Calculated properties

| formula | symmetry | case | functional | remark | result |
|---|---|---|---|---|---|
| Ga₂Rh₂Y(100) | No. 129 | thickness t = 6.3 Å | r2SCAN+SOC | - | E_vac − EF 4.25 eV |
| HgMgSTe₃Zn₂ | No. 38 | - | DFT-r2SCAN | - | directional harmonic mean hole mass ⟨1/mh*⟩⁻¹ 0.192 m0; G_Hill 18.79 GPa; E_VRH 49.75 GPa; max. Γ phonon freq. (computed cell) 304.3 cm⁻¹; mixing energy relative to MgZn₃STe₃ and MgHg₃STe₃ in the Amm2 structure -14.53 meV atom⁻¹; Poisson's ratio νH in the Hill approximation 0.324 |
| LaTiO3 | C2/m | (100) surface, 13.1 Å film | AM05 | doubtful: it includes the strain energy of another functional's geometry | γ_surf 0.53 J/m2 |
| Au₂BaSbSn | No. 119 | - | r2SCAN+D3(BJ)-ATM | - | cell volume per atom 26.5 A^3/atom |
| Nb₄Se₄Ta | No. 87 | - | PET-MAD-S 1.6 (machine-learned potential) | - | cell volume per atom 18.9 A^3/atom |
| Pd₇Si₂Y | No. 139 | - | DFT-r2SCAN | - | DOS within ~0.2 eV of EF 0.280 states/eV per atom |
| WSSe | Pnnm | sheet, 1 layer | mTASK | - | ionization energy 5.29 eV |
| Ga₂MnNi₃(101̄0) | No. 164 | thickness t = 14.0 Å | DFT-PBEsol | - | E_vac − EF 4.75 eV |
| Cl₅CrFLa | No. 107 | - | DFT-PBEsol | doubtful: the cell and its end members may not have kept one structure | mixing energy relative to LaCrF₆ and LaCrCl₆ in the Fm3̄m structure 6.903 meV atom⁻¹ |
| BaGa₂Se₄ | No. 66 | - | DFT-PBEsol | - | bulk elastic modulus 30 GPa |
| Ir₃Mo₂Rh₃ | No. 187 | neutral nitrogen at an interstitial site (Nᵢ), 24-atom cell, chemical potentials of the pure elements | BEEF-vdW | doubtful: it includes the strain energy of another functional's geometry | defect formation energy 2.87 eV |
| Al₂GaIn₃N₆(100) | No. 5 | thickness t = 9.9 Å | DFT-HSE06 | - | γ_surf 1.83 J/m2 |